{"compound": "wurtzite AlN", "space_group": "#186", "system": "Li_Al–H_i center, charge 0, spin 1/2, about Cs symmetry, nucleus: Al with 4 N at 1.87 to 1.89 Å, 1.89 Å from the atom with the most spin, mean of 2 alike", "method": "DD-PBE0 on HSE06 geometries", "remark": "the isotropic part lacks core polarization", "²⁷Al isotropic hyperfine coupling constant [MHz]": -27.9, "²⁷Al anisotropic hyperfine constant b (A∥ = a + 2b) [MHz]": 1.05}
{"compound": "alpha-Al2O3", "system": "Hf_Al–Hf_Al center, charge +1, spin 1/2, about D3 symmetry, nucleus: Al with 6 O at 1.83 to 2.00 Å, 3.51 Å from the atom with the most spin, mean of 6 alike", "method": "HSE06", "remark": "the isotropic part lacks core polarization", "²⁷Al isotropic hyperfine coupling constant [MHz]": 2.14, "²⁷Al anisotropic hyperfine constant b (A∥ = a + 2b) [MHz]": 0.37}